First-principles data

bare Si(001)-2×1 in a supercell containing four dimers, reaction BH3(g) → BH2* + H* (dissociative adsorption) at the two atoms of one dimer (bare Si and bare Si), 1.18 nm² cell by RPBE//r2SCAN+rVV10 (remark: not checked against measurements) -> adsorption energy prior to reaction, negative for binding -1.64 eV, energy change on going from the separated reactants to the product -1.61 eV